Calculated properties

We ran PBEsol on K2Li8TaNbO10 [P1, No. 1] (remark: doubtful) and found that its electron band mass is 6.83 m₀.